an extra In atom in amorphous Al2O3, charge +2, Fermi level at mid-gap, mean over cells' lowest sites by r²SCAN (remark: not checked against measurements; a learned potential made the glass) → solution energy (against a free In atom) -0.12 eV
(101) surface of α-cristobalite SiO2 with 4.9 Q³ silanols per nm², reaction O-Al(iBu)2* + H → O-Al(iBu)* + isobutane (ligand's removal by a hydrogen atom; following O-H* + Al(iBu)3 → O-Al(iBu)2* + isobutane; the grafted Al is bonded to one O and one OH of the surface), 1.63 nm² cell by r2SCAN+rVV10 (remark: not checked against measurements; no other adsorption site was searched) → adsorption energy before reaction (negative if bound) -0.10 eV
N-doped ZnTe (F-43m, 6.25% of Te sites substituted, 1.1×10²¹ cm⁻³), periodic array of neutral dopants, at the undoped r2SCAN+rVV10 lattice, no spin-orbit coupling by r²SCAN (remark: not checked against measurements) → shift on doping of the lowest level into which the conduction band edge splits -0.593 eV, spectral weight of the lowest level into which the conduction band edge splits 74 %, shift on doping of the second-lowest level into which the conduction band edge splits 0.960 eV, spectral weight of the second-lowest level into which the conduction band edge splits 15 %, shift on doping of the third-lowest level into which the conduction band edge splits 1.321 eV, spectral weight of the third-lowest level into which the conduction band edge splits 8 %
AlIr (No. 221), interstitial I, most stable site, I next to 2 Al and 4 Ir, host Al displaced off the lattice sites by r²SCAN (remark: the real crystal is probably full of vacancies, unlike this ideal one) → vibrational energy ħω of I in the fixed host (lowest of three modes) 23 meV, vibrational energy ħω of I in the fixed host (middle of three modes) 24 meV, vibrational energy ħω of I in the fixed host (highest of three modes) 36 meV
AlN(10-10) with Al-NH2 and N-H surface groups, one on each top Al and N atom, reaction N-H* + AlHMe2 → N-AlMe2* + H2 (first ligand exchange), 0.93 nm² cell by ωB97M-V//r2SCAN+rVV10 (remark: r2SCAN+rVV10 missed its lab check on barriers) → activation barrier (from the adsorbed state) 0.99 eV, transition-state energy (relative to the separated reactants) -0.71 eV, reverse barrier (largest rise from a minimum to a saddle) 0.24 eV
MoC (No. 187), dissolved Be, rich limits set by the pure elements or spontaneous vacancies, ignoring other compounds by optB86b-vdW on r2SCAN geometries (remark: the same calculation in r2SCAN missed its lab check) → equilibrium activation energy of diffusion by Mo vacancies, from its most stable site (Mo-rich) 11.92 eV, equilibrium activation energy of diffusion by C vacancies, from its most stable site (Mo-rich) 5.81 eV, equilibrium activation energy of diffusion by Mo vacancies, from its most stable site (C-rich) 11.02 eV, equilibrium activation energy of diffusion by C vacancies, from its most stable site (C-rich) 6.71 eV
ZrHfO4 (No. 7), O-site vacancy neighboring interstitial H, on the O site with 2 Hf + 1 Zr neighbours at a mean 2.11 Å, net spin 1 μB at charge +2 and 0 μB at charge +1, in a metastable form at charge +1 by HISS (remark: one charge is never the lowest (negative U); the pair isn't bound at some charges; such values missed their lab check) → vertical emission energy if radiative (electron capture at charge +2) 0.80 eV, vertical photoionization energy (electron release from charge +1) 2.78 eV
amorphous 2:1:2 indium-gallium-zinc oxide, metal atom (of those within 4 Å) whose 1s level changes most at an O vacancy (charge +2) by HSE06 on r2SCAN geometries (remark: such values missed their lab check, which had only other elements; a learned potential made the glass; some sites include a lasting rearrangement of the glass) → size of the quadrupole coupling C_Q of ¹¹⁵In (mean over the 3 sites where it's bonded to 6 O) 243 MHz
the reaction N2H4* → 2 NH2* on Ru(10-15) precovered with 1.8 acac per nm², 1.69 nm² cell, acac: acetylacetonate by r2SCAN+rVV10//rev-vdW-DF2 (remark: the same calculation in rev-vdW-DF2 missed its lab check on clean surfaces' barriers; any barrier to entering the layer is left out) → energy of the transition state relative to the gas-phase reactant -2.28 eV
4H-SiC (No. 186), vanadium at the Si position neighboring interstitial H, 4H polytype, charge 0, spin 1, on the quasi-cubic site of Si, about Cs symmetry, nucleus: V with 1 H at 1.74 Å and 5 C at 1.97 to 2.54 Å, part of the defect and with the most spin by DD-PBE0 on HSE06 geometries (remark: transition-metal guests' couplings missed their lab check; the orbital term is left out, and may be large) → isotropic ⁵¹V hyperfine coupling a -96.9 MHz, axial ⁵¹V hyperfine coupling b (A∥ = a + 2b) 40.1 MHz
AlN (P63mc) at a doping level of 1.3×10²¹ cm⁻³ (2.78% substitution of Al by B), periodic array of neutral dopants, at the undoped r2SCAN lattice, no spin-orbit coupling by r²SCAN (remark: the same calculation in HSE06 missed its lab check) → computed change in the band gap on doping (between the host-like band edges) -0.129 eV
a-In-Zn-O (cation ratio In:Zn = 2:1), O atom (bonded to 2 In and 2 Zn; 3.57 Å from the defect) at interstitial H (charge +1; as a hydroxyl; nearest metals Zn at 2.4 Å, In at 2.6 Å, In at 2.8 Å, In at 2.9 Å and In at 3.0 Å) by r²SCAN (remark: such values missed their lab check; a learned potential made the glass; the structure isn't a minimum in HSE06) → quadrupole coupling C_Q of ¹⁷O 1.79 MHz, field-gradient asymmetry η 0.10
a-Ga-Zn-O (cation ratio Ga:Zn = 1:1), O atom (bonded to 2 Ga and 1 Zn at 1.81 to 1.93 Å), defect-free, quenched sample 7 by LAK on r2SCAN geometries (remark: such values missed their lab check; a learned potential made the glass) → quadrupole coupling C_Q of ¹⁷O 4.73 MHz
initially bare Au(100), after adsorbing 17.8 S per nm², reaction 1/2 S2(g) → S(surface), 1.34 nm² cell by r2SCAN+rVV10 (remark: this method missed its lab check; a rebuilt layer, which a real surface needn't reach) → mean reaction energy (from zero up to this coverage) -0.86 eV, mean reaction energy (from 11.9 per nm² up to this coverage) -0.71 eV
tetragonal SrTiO3 (I4/mcm), Mg on Ti's site next to a vacancy of O, charge +1, spin 1/2, on the O site with 4 Sr and 2 Ti at a mean 2.49 Å, about C1 symmetry, nucleus: Sr with 12 O at 2.63 to 2.93 Å, 2.89 Å from the atom with the most spin by PBEsol on HSE06 geometries (remark: this charge is never the stable one; some of the distortion may be the host's own) → net spin on the atom (in its Voronoi cell) -0.003 electrons
loss of H⁺ from the neutral complex [Pt(C2O4)(H2O)2] to give [Pt(C2O4)(OH)(H2O)]⁻ in water, ligand, in any protonation state: oxalate by r2SCAN-D4/SMD//B3LYP-D4 with 12 explicit outer waters (remark: the same calculation in ωB97M-V/SMD missed its lab check; the method's mean absolute error on like measurements is 2.6 log units) → pKa at 25 °C 3.0
amorphous 1:2:1 indium-gallium-zinc oxide, Zn atom (bonded to 4 O at 1.91 to 1.97 Å), defect-free, quenched sample 6 by LAK on r2SCAN geometries (remark: such values missed their lab check; a learned potential made the glass; the sign means little, as η is near 1) → quadrupole coupling C_Q of ⁶⁷Zn 15.4 MHz
bcc W(110) / Mo-terminated A15 Mo3Si(001) junction, listed from the bottom up, matched at 20:6 surface cells, strained by up to 1.7%, each crystal's close-packed rows turned from the last one's by 10° by r²SCAN (remark: an idealized interface; a layer is distorted or partly rebuilt; a lower structure may exist) → net Bader charge per area of the lower W -0.4 e/nm², net Bader charge per area of the upper Mo3Si 0.4 e/nm²
beta-Ga2O3 (No. 12), Be at the Ga position neighboring Mg at the Ga position, charge -1, spin 1/2, on the Ga site with 4 O at a mean 1.84 Å and the Ga site with 6 O at a mean 2.00 Å, about C1 symmetry, nucleus: O with 1 Be at 1.66 Å and 2 Ga at 1.93 Å, 2.63 Å from the atom with the most spin by HSE06 → principal ¹⁷O hyperfine value (smallest in size) 2.40 MHz, principal ¹⁷O hyperfine value (middle in size) 2.56 MHz, principal ¹⁷O hyperfine value (largest in size) -21.3 MHz, core-polarization part of the isotropic ¹⁷O hyperfine coupling 6.51 MHz
cluster of 5 Pt atoms on the bare TiC(100) surface, lowest form found, unreacted with the surface by r2SCAN+rVV10 (remark: this method missed its lab check; a larger cell may hold a lower, longer shape) → binding energy per atom against isolated adatoms (positive if bound) 0.65 eV, energy to detach one atom as an isolated adatom 1.18 eV, energy per atom relative to the bulk metal 0.61 eV, binding energy per atom against free atoms (positive if bound) 5.50 eV, energy to split into adsorbed clusters of 3 and 2 atoms 1.31 eV
(10-10) LaCl3 surface, reaction La* + Cl* + HBr(g) → LaBr* + HCl(g) at a top La atom (originally bonded to 8 Cl), 1.96 nm² cell by ωB97M-V//r2SCAN+rVV10 (remark: not checked against measurements) → reaction energy of the ligand's uptake -0.09 eV
hydroxylated monoclinic HfO2(-111) with 2.3 terminal and 2.3 bridging OH/nm², reaction O-H* + O-Zr(OH)3* → (O)2Zr(OH)2* + H2O (condensation; following O-H* + ZrCl4 → O-ZrCl3* + HCl and then O-ZrCl3* + H2O → O-ZrCl2(OH)* + HCl and then O-ZrCl2(OH)* + H2O → O-ZrCl(OH)2* + HCl and then O-ZrCl(OH)2* + H2O → O-Zr(OH)3* + HCl; the grafted Zr is bonded to two O and one OH of the surface), 1.31 nm² cell by r2SCAN+rVV10 → H-O distance at the transition state (a bond that the reaction forms) 1.16 Å, O-H distance at the transition state (a bond that the reaction breaks) 1.30 Å, Zr-O distance at the transition state (a bond that the reaction breaks) 2.19 Å, lower bound on the transition state's imaginary frequency 710 cm-1
near-interface V_O–F defect in the o-Hf0.5Zr0.5O2(100)/a-SiO2 stack, 1.8 Å into the orthorhombic Hf0.5Zr0.5O2 from interface 1 by HISS (remark: one site in one model; the same calculation in HSE06 missed its lab check) → transition level above valence band of orthorhombic Hf0.5Zr0.5O2 (+1/0) 5.68 eV
InSb, Gd at the In position by HSE06 (remark: this method missed its lab check) → only stable charge 0.00 e
initially bare amorphous InGaZnO4, then with 6.0 HCl per nm² added, recoil ejection of H2O from the surface, kick along the outward normal to the group H2O as a whole, which has 1 O-Ga bond to the surface and whose O lies 1.87 Å below the highest atom, 1.16 nm² cell at 0 K, one trajectory after a recoil of 2.936 eV by r2SCAN molecular dynamics (remark: may be off, as the trajectory didn't conserve energy well; a learned potential made the glass) → largest displacement in the slab (as the H2O comes clear) 0.60 Å
the reaction SiCl2I* → SiCl2* + I* on Mo/Si-terminated tetragonal MoSi2(110) by r2SCAN+rVV10//rev-vdW-DF2 (remark: not checked against measurements) → reaction energy (each species adsorbed separately) -0.21 eV
wet-etch step in which H3PO4 in water breaks the Al-N bond of the AlN cluster model Al(OH)2(H2O)-NH2, 3 further explicit waters, etchant at 1 mol/L, a path on which the metal first binds the new group by PBE0-D3(BJ)/SMD//B3LYP-D4 (remark: this method missed its lab check; includes the metal's uptake of water; the metal may hold too few waters) → Gibbs energy of the reactant complex relative to the separated reactants (25 °C) -18.7 kJ/mol, Gibbs energy of the first transition state relative to the separated reactants (Al-O forms, 25 °C) 8.7 kJ/mol, Gibbs energy of the intermediate relative to the separated reactants (with the bond whole and a new group other than water on the metal, 25 °C) -39.1 kJ/mol, Gibbs energy of the second transition state relative to the separated reactants (Al-N breaks and H transfer, 25 °C) -4.4 kJ/mol, Gibbs energy of the product complex relative to the separated reactants (25 °C) -51.1 kJ/mol
TiN (2 2 1) (No. 225), unreconstructed, vicinal to Ti-ended (111), second lowest-energy edge termination in PBEsol at midway chemical potentials, whose least coordinated atom is Ti with 2 neighbours, with 0.33 fewer N atoms per period than the crystal and its terraces would have by RPBE on rescaled PBEsol geometries (remark: not checked against measurements) → work function 3.81 eV [observed: TiN (Fm-3m): work function = 3.9 eV (device electrode)]
C (No. 227), S on a lattice site, charge -1, spin 1/2, about C2v symmetry, nucleus: C with 4 C at 1.54 to 1.55 Å, 4.57 Å from the atom with the most spin, mean of 2 alike by r2SCAN on HSE06 geometries (remark: probably depends on the cell's size; in a test radical the isotropic part was over 25% off the all-electron value) → isotropic ¹³C hyperfine coupling a 17.0 MHz, axial ¹³C hyperfine coupling b (A∥ = a + 2b) -0.14 MHz
reaction AlH(N(CH3)2)* → AlH* + N(CH3)2* on Al-terminated D023-ZrAl3(110) by rev-vdW-DF2 (remark: this method missed its lab check) → activation barrier from the adsorbed reactant 0.78 eV
unsupported (100) nanosheet comprising 6 cationic layers of orthorhombic Pca21-Hf0.5Zr0.5O2, polar axis c, Hf and Zr in alternate planes, 1×2 cell, bare, doped with 2 Nd for Hf and 1 O vacancy per 51 Å² cell, dopants in the second cation layer at the face with the lower vacuum level before doping by r2SCAN+rVV10 (remark: not checked against measurements; the doped film is only metastable) → solution energy (taking up hexagonal Nd2O3 and giving off monoclinic HfO2) 0.698 eV per Nd, change on doping in the vacuum-level step (face with the higher vacuum level before doping minus face with the lower vacuum level before doping) 0.84 eV
interstitial O near the interface of amorphous La2O3 on amorphous SiO2, 1.8 Å into the amorphous La2O3 from interface 1, bonded to 4 La at charge +2, bonded to 4 La at charge -2 by r²SCAN (remark: one site in one model; includes a wider rearrangement of the stack; the defect moves or rebonds away from this site; not converged with the cell's size; the same calculation in HSE06 missed its lab check) → transition level above valence band of amorphous La2O3 (0/-2) 0.97 eV